{"compound": "trigonal AlBN2", "space_group": "P3m1", "system": "at 20 GPa", "method": "DFT-LDA", "hole conductivity effective mass (directional harmonic mean) [m0]": 1.013}
{"compound": "Sc2GeSiO7", "space_group": "Cm", "system": "on the lattice of In2GeSiO7", "method": "GGA-PBEsol", "remark": "doubtful", "hole conductivity effective mass (directional harmonic mean) [m0]": 2.843}
{"compound": "GeSc2Se2Te2", "space_group": "C2", "system": "C2 order", "method": "AM05", "remark": "doubtful: the gap is so narrow that the bands may be inverted", "hole conductivity effective mass (directional harmonic mean) [m0]": 0.289}
{"compound": "monoclinic hafnium titanate", "space_group": "Pc", "system": "+1% [100] uniaxial strain, lateral dimensions fixed", "method": "GGA-PBE", "remark": "doubtful: the k-points may have missed a band edge, or a crossing of bands", "hole conductivity effective mass (directional harmonic mean) [m0]": 2.841}